According to r2SCAN+D3(BJ), trigonal Ta2CSeTe [P3m1] has an a-axis lattice constant of 3.364 Å, a lattice constant c of 9.333 Å, a theoretical density of 10.54 g/cm^3 and an average distance from each atom to its closest neighbor of 2.430 Å.

According to HSE06, rhombohedral SbGaBr6 [R-3] has a theoretical energy gap of 2.1 eV.